{"compound": "pyrite cobalt disulfide", "method": "r²SCAN", "attenuation length at a wavelength of 30.4 nm from time-dependent DFT [nm]": 48.6, "attenuation length at a wavelength of 58.4 nm from time-dependent DFT [nm]": 7.5, "TDDFT reflectance at 30.4 nm [%]": 0.54, "TDDFT reflectance at 58.4 nm [%]": 32.1, "attenuation length at λ = 30.4 nm normalized to its value at λ = 58.4 nm": 6.5}
{"compound": "hexagonal osmium diboride", "method": "LDA", "attenuation length at a wavelength of 30.4 nm from time-dependent DFT [nm]": 25.4, "attenuation length at a wavelength of 58.4 nm from time-dependent DFT [nm]": 5.5, "TDDFT reflectance at 30.4 nm [%]": 1.59, "TDDFT reflectance at 58.4 nm [%]": 41.2}